{"compound": "Ba-Cu-Ga compound BaCuGa", "space_group": "P4/nmm", "system": "on the lattice of BaPdGa", "method": "optB88-vdW", "calculated E_g [eV]": 0.0}
{"compound": "Mg-W-Rh compound MgWRh2", "space_group": "P4/mmm", "method": "DFT (LDA)", "DOS within ~0.2 eV of E_F [states/eV per atom]": 0.642, "mean carrier speed at the Fermi energy [10⁵ m/s]": 5.150}
{"compound": "HgZn4Se4Te", "space_group": "Imm2", "method": "r2SCAN+SOC", "effective mass of electrons [m_0]": 0.09}
{"compound": "Na2Ga2O2SSe", "space_group": "Pm", "system": "+1% biaxial strain in the (001) plane", "method": "evGW0@r2SCAN", "calculated direct band gap [eV]": 4.588}
{"compound": "V-Pd-Au compound VPd2Au", "space_group": "P4/mmm", "method": "vdW-DF-C09", "DOS within ~0.2 eV of E_F [states/eV per atom]": 0.837, "mean carrier speed at the Fermi energy [10⁵ m/s]": 4.240}
{"compound": "Pd-In compound Pd3In", "space_group": "Pm-3m", "system": "+1.6% uniaxial strain along [110], other dimensions held", "method": "mBEEF", "DOS within ~0.2 eV of E_F [states/eV per atom]": 0.791, "mean carrier speed at the Fermi energy [10⁵ m/s]": 3.652, "E(ε) − E(0) [meV atom⁻¹]": 2.698, "uniaxial stress σ (positive in tension) [GPa]": 3.342}
{"compound": "Ti-Au-Ag compound Ti2AuAg3", "space_group": "P4mm", "method": "DFT-PBEsol", "DOS within ~0.2 eV of E_F [states/eV per atom]": 0.589, "spin polarization near the Fermi level [%]": 23.49, "elastic stiffness c11 [GPa]": 152.4, "elastic stiffness c12 [GPa]": 163.2, "elastic stiffness c13 [GPa]": 104.8, "elastic stiffness c33 [GPa]": 235.6}
{"compound": "CdZn3Se3Te", "space_group": "P3m1", "method": "DFT-PBEsol", "formation energy per atom [eV per atom]": -0.5}
{"compound": "ScSbTe", "space_group": "P4/nmm", "method": "DFT-r2SCAN", "DOS within ~0.2 eV of E_F [states/eV per atom]": 0.470, "orientationally averaged unscreened plasma frequency [eV]": 4.800, "ab-plane unscreened plasma frequency [eV]": 5.763, "Drude plasma energy ħω_p along the c axis [eV]": 1.642, "ρ_0λ averaged over transport directions [10⁻¹⁶ Ω m²]": 16.37, "bulk resistivity × MFP, basal plane [10⁻¹⁶ Ω m²]": 11.50}
{"compound": "beryllium telluride (BeTe)", "space_group": "F-43m", "system": "+1.2% biaxial strain in the (110) plane", "method": "HSE12s", "calculated direct band gap [eV]": 4.316, "measured": "unstrained BeTe (zinc blende, F-43m): smallest direct gap = 4.1 eV (300 K, optical reflection)"}
{"compound": "Sr2CP2ClBr", "space_group": "Cm", "method": "DFT-r2SCAN", "calculated direct band gap [eV]": 1.897}
{"compound": "MgRuCoSi", "space_group": "F-43m", "method": "AM05", "DOS within ~0.2 eV of E_F [states/eV per atom]": 0.575, "mean carrier speed at the Fermi energy [10⁵ m/s]": 4.362}